Calculated properties

As2SSe2 (space group C2/m) by r2SCAN+D3(BJ) → average distance between S and its 3 nearest neighbours 2.472 Å
Al$_2$CO (space group P$\bar{4}$m2, no. 115), +1.5% biaxial strain in the (001) plane by r2SCAN meta-GGA → strain energy per atom 3.738 meV/atom, direction-averaged in-plane stress σ$_{ip}$ (positive for tension) 3.600 GPa
B2 CoFe (space group Pm-3m), +2.4% biaxial strain in the (110) plane, other dimensions held by rev-vdW-DF2 → net spin moment 2.3 μB/atom; vs expt.: unstrained CoFe (Pm-3m): saturation moment per atom 2.5 μB (0 K)
Li$_7$TaO$_6$ (space group R3, no. 146), -1.2% uniaxial strain along [0001] by r2SCAN meta-GGA → mean lateral strain ε$_{lat}$ 0.349 %
Sr2CuZn (space group R3m), +3.6% uniaxial strain along [11-20] by HSE06 hybrid DFT → atomic volume 34 A^3/atom
Ba$_3$SiSe$_2$S$_2$O (space group Cm, no. 8) by r2SCAN meta-GGA → static dielectric constant ε$_0$ 13
rock-salt CaO (space group Fm-3m), +1.6% biaxial strain in the (111) plane, other dimensions held by DD-RSH-CAM → computed electronic band gap 7.1 eV; vs expt.: unstrained CaO (Fm-3m): band gap 6.9 eV (direct, from optical data)
ordered Mg$_{0.75}$Cd$_{0.25}$Te (space group P$\bar{4}$3m, no. 215), -0.5% uniaxial strain along [111] by r2SCAN meta-GGA (remark: without LO-TO splitting) → highest phonon wavenumber at q = 0 (without LO–TO splitting) 271 cm^-1